When monoclinic Ag1 Ti1 Zr1 (space group No. 8) is calculated with EAM (force field), the volume is 20 Å³ per atom.

When a neutral Sb-on-Sc antisite (next to 4 Sb and 2 Se) in Sc4Sb3Se (space group Cmmm) (32-atom cell) is calculated with HSE06, the density of states within about 0.4 eV of the Fermi level is 0.262 states/eV per atom.

We ran LDA on a substitutional silver impurity at the copper site (Ag_Cu) in hexagonal Ba1 Bi1 Cu1 (space group No. 187) (1-in-8 replacement) and found that its density of states within about 0.4 eV of the Fermi level is 0.362 states/eV per atom.

We ran PBEsol on a substitutional silver impurity at the gold site (Ag_Au) in tetragonal Au1 Cu2 In1 (space group No. 119) (1-in-9 replacement) and found that its density of states within about 0.4 eV of the Fermi level is 0.291 states/eV per atom.

We ran r²SCAN+D4 on a (10-10) slab of trigonal Ca1 O3 Sr2 (space group No. 164) (12.3 Å thick film) and found that its surface energy is 1.8 J/m².

We ran MACE-MPA-0 (machine-learned potential) on hexagonal Cu4 Hf3 Si2 (space group No. 189) and found that its volume is 15 Å³ per atom.

When a neutral Lu vacancy in RbLuO2 (space group P63/mmc) (32-atom cell, from the pure elements) is calculated with r²SCAN+D3(BJ), the defect formation energy is 13.4 eV.

We ran vdW-DF on a (100) slab of tetragonal Al1 Ta1 Y1 (space group No. 129) (10.1 Å thick film) and found that its calculated band gap is 0.0 eV.

We ran r2SCAN on neutral interstitial tellurium (Teᵢ) in tellurium-I (27-atom supercell, elemental reference states) (remark: doubtful: it includes the strain energy of another functional's geometry) and found that its defect formation energy is 3.0 eV.

We ran PBEsol on a neutral P interstitial in Ga2Al4P3Sb3 (space group Pm) (48-atom cell, from the pure elements) and found that its defect formation energy is 2.0 eV.

When tetragonal O6 Rh2 W1 (space group No. 136) is calculated with r2SCAN, the lattice constant a is 4.619 Å, the lattice constant c is 9.094 Å, the density is 8.313 g/cm³, the mean distance to the nearest neighbour is 1.939 Å and the shortest distance between two atoms is 1.911 Å.

We ran HSE06 on neutral interstitial antimony (Sbᵢ) in trigonal Sb2 Sc1 Y1 (space group No. 164) (36-atom supercell, elemental reference states) (remark: doubtful: it includes the strain energy of another functional's geometry) and found that its defect formation energy is 2.6 eV.